DFT results

r²SCAN gives tetragonal Al3Ta (space group I4/mmm, no. 139) (tI8 D0₂₂, stretched along [101] under uniaxial stress) a separation of the tantalum–aluminum neighbours most extended by the load at 0% applied tensile strain of 2.861 Å, a separation of the tantalum–aluminum neighbours most extended by the load at 1% applied tensile strain of 2.888 Å, a separation of the tantalum–aluminum neighbours most extended by the load at 2.5% applied tensile strain of 2.931 Å, a separation of the tantalum–aluminum neighbours most extended by the load at 5% applied tensile strain of 3.005 Å, a separation of the tantalum–aluminum neighbours most extended by the load at 7.5% applied tensile strain of 3.083 Å and a separation of the tantalum–aluminum neighbours most extended by the load at 10% applied tensile strain of 3.167 Å.